First-principles data

iron selenide, atomically thin sheet, biaxial in-plane strain ε = -1.6% | GGA-PBEsol (remark: doubtful) | DOS within ~0.2 eV of EF 0.732 states/eV per atom | E_strain 4.990 meV/atom | mean in-plane stress (σxx + σyy)/2 (negative in compression) -1.333 N/m
trigonal HfTaNbC₃ (P3m1), under uniaxial strain of -3% in the [0001] direction | r²SCAN+rVV10 | DOS within ~0.2 eV of EF 0.238 states/eV per atom